Computed values

AuB (space group I4/mmm) by r²SCAN → near-Fermi-level density of states (DOS, window half-width ≈ 0.2 eV) 0.248 states/eV per atom, average electron speed at the Fermi level 10.67 10⁵ m/s, Drude ħω_p (rms average over x, y and z) 7.275 eV, in-plane Drude plasma frequency 8.243 eV, Drude plasma energy ħω_p along the c axis 4.783 eV, direction-averaged resistivity scaling figure of merit (ρ0λ) 10.17 10⁻¹⁶ Ω m²
ordered Zn0.5Hg0.5InF5 (space group P-1, #2) by MGGAC → direction-averaged hole mass mh (harmonic mean) 3.015 m_0
CuNi4W (space group F-43m, #216) by optB86b-vdW → near-Fermi-level density of states (DOS, window half-width ≈ 0.2 eV) 0.963 states/eV per atom
Ag3LiS2 (space group R-3m) by DFT-LDA (remark: doubtful: it includes the strain energy of another functional's geometry) → formation energy per atom -0.26 eV/atom
Ga2AuLa3 (space group P4/mmm, #123) by HSE (remark: without LO-TO splitting) → top zone-centre optical mode 130 cm⁻¹
strontium gallate (space group C2, #5), lattice fixed to that of SrAl2O4 by r²SCAN → lowest zone-centre optic mode frequency (negative when imaginary) 76.90 cm⁻¹, ⟨ε∞⟩ 3.212, long-wavelength refractive index n∞ averaged over polarisation directions 1.792
Na3TeF (space group Pm-3m, #221), ε_biax = -2.4% in the (001) plane by MACE-MPA-0 (machine-learned potential) → mean atomic volume 20.7 A^3/atom
TiZr3Ga2 (space group Fmm2) by MACE-MPA-0 (machine-learned potential) → formation energy per atom -0.40 eV/atom